DFT results

## ilmenite-type LiAsO3 (R-3)
r2SCAN meta-GGA results
calculated largest spacing between adjacent energy levels near the Fermi level: 4.301 eV
calculated energy separation between the highest filled and lowest empty states: 4.301 eV

## thortveitite-type Y<sub>2</sub>Si<sub>2</sub>O<sub>7</sub>, neutral Y self-interstitial, 33-atom supercell
SCAN results
calculated largest spacing between adjacent energy levels near the Fermi level: 4.300 eV
calculated energy separation between the highest filled and lowest empty states: 0.200 eV